TaO2(100) (P42/mnm)/MgI2(0001) (P-3m1), fit 2
functional: r2SCAN+rVV10
smallest cross-interface atomic separation: 3.29 Å
dipole-induced potential shift at the interface: 0.115 eV

HfW2(100) (Fd-3m)/HfZrO4(001) (P-1) [baddeleyite (001)]
functional: r2SCAN+rVV10
smallest cross-interface atomic separation: 2.08 Å
dipole-induced potential shift at the interface: -0.134 eV

Fm-3m Cu(111) on P63/mmc WSe2(0001)
functional: r2SCAN+rVV10
smallest cross-interface atomic separation: 2.58 Å
dipole-induced potential shift at the interface: 0.761 eV

Al(110) (Fm-3m)/SnF4(001) (I4/mmm), fit 2
functional: r2SCAN+rVV10
smallest cross-interface atomic separation: 1.69 Å
dipole-induced potential shift at the interface: -2.63 eV

LaNi2(100) (Fd-3m)/Si(100) (Fd-3m), fit 2
functional: r2SCAN+rVV10
smallest cross-interface atomic separation: 2.20 Å
dipole-induced potential shift at the interface: -1.78 eV

I4/mmm Pt2Si(101) on P-3m1 Er2O2Se(01-11)
functional: r2SCAN+rVV10
smallest cross-interface atomic separation: 2.33 Å
dipole-induced potential shift at the interface: 1.15 eV

Au(111) (Fm-3m)/CuI(111)A (F-43m), fit 3
functional: r2SCAN+rVV10
smallest cross-interface atomic separation: 2.61 Å
dipole-induced potential shift at the interface: 0.585 eV

In(001) (I4/mmm)/ZnIn2Se4(100) (I-4)
functional: r2SCAN+rVV10
smallest cross-interface atomic separation: 2.79 Å
dipole-induced potential shift at the interface: -1.18 eV

NdMg2(111) (Fd-3m)/AlGaN2(010) (Pmc21) [wurtzite (10-10)]
functional: r2SCAN+rVV10
smallest cross-interface atomic separation: 2.63 Å
dipole-induced potential shift at the interface: -0.683 eV

Ti(10-11) (P63/mmc)/CaPtO3(110) (Cmcm)
functional: r2SCAN+rVV10
smallest cross-interface atomic separation: 1.84 Å
dipole-induced potential shift at the interface: -1.27 eV

Au(100) (Fm-3m)/LiF(100) (Fm-3m)
functional: r2SCAN+rVV10
smallest cross-interface atomic separation: 2.86 Å
dipole-induced potential shift at the interface: 1.08 eV

Fm-3m Pd(100) on Pm-3m BaZrO3(100), fit 2
functional: r2SCAN+rVV10
smallest cross-interface atomic separation: 2.30 Å
dipole-induced potential shift at the interface: 1.64 eV

Im-3m K(100) on Fm-3m MgO(100)
functional: r2SCAN+rVV10
smallest cross-interface atomic separation: 3.11 Å
dipole-induced potential shift at the interface: 0.381 eV

HoAs(100) (Fm-3m)/ScF3(110) (Pm-3m), fit 3
functional: r2SCAN+rVV10
smallest cross-interface atomic separation: 2.19 Å
dipole-induced potential shift at the interface: -1.02 eV

Cmcm YGe(010) on P41212 SiO2(100)
functional: r2SCAN+rVV10
smallest cross-interface atomic separation: 2.09 Å

Cu(111) (Fm-3m)/HgF2(111) (Fm-3m)
functional: r2SCAN+rVV10
smallest cross-interface atomic separation: 2.05 Å
dipole-induced potential shift at the interface: -1.39 eV

NbC(100) (Fm-3m)/Ni3Sn4(100) (C2/m)
functional: r2SCAN+rVV10
smallest cross-interface atomic separation: 1.82 Å

Fm-3m LaBi(100) on Fm-3m Li3Sb(100)
functional: r2SCAN+rVV10
smallest cross-interface atomic separation: 3.12 Å
dipole-induced potential shift at the interface: 0.868 eV

TaB2(0001) (P6/mmm)/GaN(0001)A (P63mc), fit 2
functional: r2SCAN+rVV10
smallest cross-interface atomic separation: 2.07 Å
dipole-induced potential shift at the interface: -0.497 eV

P-3m1 TiTe2(0001) on Fm-3m BaTe(100)
functional: r2SCAN+rVV10
smallest cross-interface atomic separation: 3.63 Å
dipole-induced potential shift at the interface: 0.638 eV

RhSi(111) (P213)/HgF2(111) (Fm-3m)
functional: r2SCAN+rVV10
smallest cross-interface atomic separation: 1.61 Å
dipole-induced potential shift at the interface: -1.32 eV

Au(111) (Fm-3m)/RbBr(100) (Fm-3m)
functional: r2SCAN+rVV10
smallest cross-interface atomic separation: 3.21 Å
dipole-induced potential shift at the interface: 1.31 eV

C2/m TiO(001) on P63mc GaN(11-20)
functional: r2SCAN+rVV10
smallest cross-interface atomic separation: 1.90 Å
dipole-induced potential shift at the interface: -1.05 eV

BaSnO3(110) (Pm-3m)/Cu2O(110) (Pn-3m)
functional: r2SCAN+rVV10
smallest cross-interface atomic separation: 1.83 Å
dipole-induced potential shift at the interface: 0.485 eV